Calculated properties

Formula, System, Method, Remark, Isotropic hyperfine parameter a for ²⁷Al [MHz], b(²⁷Al) = (A_∥ − A_iso)/2 [MHz]
sapphire (Al₂O₃), "substitutional La on the Al site (La_Al), charge +2, spin 1, about C1 symmetry, nucleus: Al with 5 O at 1.78 to 2.01 Å, 2.25 Å from the atom with the most spin, mean of 2 alike", PBEsol on HSE06 geometries, the isotropic part lacks core polarization, -5.27, -0.29